First-principles data

crystal  symmetry  functional  ε_inf specified in the AMSET settings
Al2Te2Se  Imm2  perturbation theory (r2SCAN)  6.4